DFT results

Cs2TeCl2Br4 (space group #139), fixed Rb2TeCl2Br4 cell by DFT-LDA -> calculated bandgap 1.65 eV
β-silicon carbide, (111) biaxial strain, ε = +0.5% by MACE-MPA-0 (machine-learned potential) -> E(ε) − E(0) 0.934 meV/atom, mean in-plane stress (negative in compression) 2.812 GPa
Al2SiTe (space group #122) by DFT (PBEsol) -> θD from elastic constants 330.5 K
BaPtAl3 (space group I4mm) by HSE06 hybrid DFT -> lowest optical-branch frequency at the BZ center (negative for an imaginary mode) 86.06 cm-1
NaRhSe2 (space group R-3m), on the lattice of NaRhS2 by HISS -> calculated direct gap Eg,dir 2.503 eV
Sr4PBiO (space group I4mm) by HSE06 hybrid DFT -> electron band mass 0.26 m0
Lu3MgO (space group #221) by HSE06 hybrid DFT (remark: without LO-TO splitting) -> highest optical phonon frequency at Γ 352 cm-1
AlSnKF6 (space group #1) by r2SCAN meta-GGA (remark: doubtful) -> hole eff. mass (directional harmonic avg.) 2.209 m0